{"formula": "ZnGeN2(010) on top of hexagonal GaN(11-20), fit 2", "xc": "r2SCAN+rVV10", "work of separation [J/m²]": 4.11, "shortest distance across [Å]": 1.89, "interface dipole [eV]": 0.199}
{"formula": "C2/c Ta2O5(100) on I4/mmm Sr4P2O(101)", "xc": "r2SCAN+rVV10", "work of separation [J/m²]": 1.52, "shortest distance across [Å]": 1.93, "interface dipole [eV]": 2.22}
{"formula": "K2Te(111) on top of Ba3V2O8(0001)", "xc": "r2SCAN+rVV10", "work of separation [J/m²]": 0.746, "shortest distance across [Å]": 2.81, "interface dipole [eV]": 1.11}
{"formula": "K(110) on top of NdCd(110), fit 2", "xc": "r2SCAN+rVV10", "work of separation [J/m²]": 0.640, "shortest distance across [Å]": 3.40, "contact potential [eV]": -1.11}
{"formula": "Y2BiO2(101) on top of PtSi(011)", "xc": "r2SCAN+rVV10", "work of separation [J/m²]": 1.66, "shortest distance across [Å]": 1.69, "contact potential [eV]": -2.84}
{"formula": "KMgF3(110) on top of Sr3GeO(100)", "xc": "r2SCAN+rVV10", "work of separation [J/m²]": 0.506, "shortest distance across [Å]": 2.55, "interface dipole [eV]": -0.327}
{"formula": "SiO2(001) [P4_12_12] on top of Bi12SiO20(100), fit 2", "xc": "r2SCAN+rVV10", "work of separation [J/m²]": 0.813, "shortest distance across [Å]": 1.61, "interface dipole [eV]": 0.654}
{"formula": "RbLaO2(0001) on top of InGaO3(0001)", "xc": "r2SCAN+rVV10", "work of separation [J/m²]": 0.421, "shortest distance across [Å]": 2.95, "interface dipole [eV]": -2.54}
{"formula": "Os(10-10) on top of MgO(100)", "xc": "r2SCAN+rVV10", "remark": "this method failed a lab check: work of separation", "work of separation [J/m²]": 1.06}
{"formula": "Im-3m Mo(110) on I41/amd ScPO4(100), fit 2", "xc": "r2SCAN+rVV10", "remark": "this method failed a lab check: work of separation", "work of separation [J/m²]": 1.09}
{"formula": "SrCl2(111) on top of InAs(110)", "xc": "r2SCAN+rVV10", "work of separation [J/m²]": 0.380, "shortest distance across [Å]": 2.59, "interface dipole [eV]": -0.291}
{"formula": "TiC(100) on top of Lu(0001)", "xc": "r2SCAN+rVV10", "work of separation [J/m²]": 3.16, "shortest distance across [Å]": 2.35, "contact potential [eV]": 1.03}
{"formula": "Na2O(111) on top of Ta3N5(001)", "xc": "r2SCAN+rVV10", "work of separation [J/m²]": 1.89, "shortest distance across [Å]": 1.98, "interface dipole [eV]": -3.50}
{"formula": "CaF2(110) on top of CuAlS2(110)", "xc": "r2SCAN+rVV10", "work of separation [J/m²]": 1.07, "shortest distance across [Å]": 1.75, "interface dipole [eV]": -2.54}
{"formula": "R-3c LaCuO3(11-20) on P63/mcm Zr5Si3(10-10), fit 2", "xc": "r2SCAN+rVV10", "work of separation [J/m²]": 6.34, "shortest distance across [Å]": 2.05, "contact potential [eV]": 2.21}
{"formula": "BaZrO3(100) on top of TiCoSb(100), fit 2", "xc": "r2SCAN+rVV10", "work of separation [J/m²]": 1.81, "shortest distance across [Å]": 1.87, "interface dipole [eV]": -0.809}
{"formula": "AlSb(110) on top of CsF(110), fit 4", "xc": "r2SCAN+rVV10", "work of separation [J/m²]": 0.606, "shortest distance across [Å]": 1.72, "interface dipole [eV]": 2.17}
{"formula": "Zr5Ge3(10-10) on top of ThO2(110), fit 2", "xc": "r2SCAN+rVV10", "remark": "this method failed a lab check: work of separation", "work of separation [J/m²]": 1.90}
{"formula": "MnF2(110) on top of BeTe(110)", "xc": "r2SCAN+rVV10", "work of separation [J/m²]": 1.13, "shortest distance across [Å]": 1.50, "interface dipole [eV]": -0.366}
{"formula": "CaAgP(10-10) on top of cubic CdS(111)A", "xc": "r2SCAN+rVV10", "work of separation [J/m²]": 1.31, "shortest distance across [Å]": 2.68, "interface dipole [eV]": -1.36}
{"formula": "LaOCl(001) on top of LaBr3(10-11)", "xc": "r2SCAN+rVV10", "work of separation [J/m²]": 0.298, "shortest distance across [Å]": 3.08, "interface dipole [eV]": -0.341}
{"formula": "ZnTe(110) on top of SrSe(100)", "xc": "r2SCAN+rVV10", "work of separation [J/m²]": 0.256, "shortest distance across [Å]": 2.55, "interface dipole [eV]": 0.971}
{"formula": "Pm-3m FeRh(100) on F-43m CdTe(100)", "xc": "r2SCAN+rVV10", "remark": "this method failed a lab check: work of separation", "work of separation [J/m²]": 2.24}
{"formula": "LaNbO4(010) on top of YNbO4(010)", "xc": "r2SCAN+rVV10", "work of separation [J/m²]": 1.79, "shortest distance across [Å]": 2.38, "interface dipole [eV]": -0.527}